First-principles data

According to r²SCAN, Ca4Ag3Au [Pmm2] has a real permittivity ε′ at 633 nm of -8.9 and an imaginary part of the dielectric function at 633 nm of 10.

At the r²SCAN level, VPt2Zn [P4/mmm] shows a real permittivity ε′ at 633 nm of 0.78 and an imaginary part of the dielectric function at 633 nm of 26.

According to r²SCAN, BaPdGaSn [R3m] has a real permittivity ε′ at 633 nm of -1.9 and an imaginary part of the dielectric function at 633 nm of 13.

At the r²SCAN level, LaRhAuSi2 [I-4m2] shows a real permittivity ε′ at 633 nm of 0.79 and an imaginary part of the dielectric function at 633 nm of 12.

According to r²SCAN, Cu2PtS4 [Imma] has a real permittivity ε′ at 633 nm of 7.0 and an imaginary part of the dielectric function at 633 nm of 14.

At the r²SCAN level, La2Au4Ga3Sn [P-4m2] shows a real permittivity ε′ at 633 nm of -6.5 and an imaginary part of the dielectric function at 633 nm of 19.

According to r²SCAN, VRhAl2 [P4/mmm] has a real permittivity ε′ at 633 nm of -0.41 and an imaginary part of the dielectric function at 633 nm of 25.

At the r²SCAN level, Y2Fe3Co [R-3m] shows a real permittivity ε′ at 633 nm of -4.4 and an imaginary part of the dielectric function at 633 nm of 22.

According to r2SCAN+rVV10, Ag3Pt3Te8 [R-3m] has a real permittivity ε′ at 633 nm of 4.0 and an imaginary part of the dielectric function at 633 nm of 15.

According to r²SCAN, YMg3Ni8 [R3m] has a real permittivity ε′ at 633 nm of -8.6 and an imaginary part of the dielectric function at 633 nm of 17.

According to r²SCAN, MgHfCo2 [Fm-3m] has a real permittivity ε′ at 633 nm of 3.2 and an imaginary part of the dielectric function at 633 nm of 20.

According to r²SCAN, Pt2AgGa2 [P4/mbm] has a real permittivity ε′ at 633 nm of -4.0 and an imaginary part of the dielectric function at 633 nm of 19.

According to r2SCAN+rVV10, Zr5As2Te4 [R-3m] has a real permittivity ε′ at 633 nm of 1.2 and an imaginary part of the dielectric function at 633 nm of 18.

According to r²SCAN, La2RuZn [P21/m] has a real permittivity ε′ at 633 nm of -2.1 and an imaginary part of the dielectric function at 633 nm of 24.

At the r²SCAN level, ThAl3 [P63/mmc] shows a real permittivity ε′ at 633 nm of -6.8 and an imaginary part of the dielectric function at 633 nm of 32.

At the r²SCAN level, Ca2MgN [R-3m] shows a real permittivity ε′ at 633 nm of 4.2 and an imaginary part of the dielectric function at 633 nm of 7.9.